Formula & Symmetry & Theory & Result \\
\hline
triclinic CoMgY$_3$ & P-1, triclinic & r2SCAN & mean Bader basin volume (Y) 22.6 Å³; mean Bader basin volume (Mg) 35.4 Å³; mean Bader basin volume (Co) 29.7 Å³ \\
Fr2LiMoF6 & Fm-3m & r²SCAN+U & mean Bader basin volume (Fr) 32.8 Å³; mean Bader basin volume (Li) 4.1 Å³; mean Bader basin volume (Mo) 12.4 Å³; mean Bader basin volume (F) 14.9 Å³ \\